Simulation summary

Within DFT (PBEsol), CoNiCuAl3 (space group Pm) is found to have a calculated electronic band gap of 0.00 eV.

MoAu7 (space group Fm-3m) was studied in PET-OMat-S (machine-learned potential) (remark: without LO-TO splitting), where its ω_max(Γ) equals 154 1/cm.

Within DFT (PBEsol), a 2D sheet of ordered W0.5Mo0.5Se1.5Te0.5 (uniaxial strain ε_yy = +0.75%, y in-plane and ⊥ shortest lattice vector) (remark: doubtful) is found to have a CBM depth below vacuum of 3.99 eV.

Within DFT (PBEsol), ScAlSi2O7 (space group C2) is found to have a formation energy per atom of -3.11 eV/atom.